Calculated properties

Cu₂CdTiS₄ [I4̄2m], neutral Cd antisite on the Cu site, simulation box of 32 atoms
functional: DFT-PBEsol
calculated width of the largest electronic gap close to EF: 0.773 eV
calculated HOMO-LUMO gap: 0.000 eV

Sn3Se4S2 [P-1]
functional: PBE+D3(BJ)
mh* (harmonic average over directions): 0.596 m0